r²SCAN predicts that NaCl-type BaO has a polycrystalline transverse sound velocity of 2.500 km/s and a Debye temperature (elastic) of 299.6 K. When it is measured, the transverse speed of sound is 2.476 km/s (rock salt, 296 K, adiabatic, Hill average of single-crystal constants, ultrasonic pulse) and the Debye temperature is 291.6 K (rock salt, 298 K, from elastic constants, Hill average of single-crystal constants).
GGA-PBEsol gives Pt3CuAl2 (space group P3m1, no. 156) (on the lattice of Ag3CuAl2) a mean nearest-neighbor separation of 2.618 Å and a mean Pt-site bond distance (CN = 12) of 2.810 Å.